Simulation summary

HSE06 predicts that SbAsSe3 in P21/c, no. 14 has a calculated band gap of 1.80 eV.
G0W0 with spin-orbit coupling gives Mg2Zn3SeS4 in Cm a calculated band gap of 3.80 eV.
r²SCAN gives Zr4BN3 in Pm-3m, no. 221 a calculated band gap of 0.00 eV.
HSE06 gives AgCdGaTe3 in I-42d, no. 122 a calculated band gap of 1.20 eV.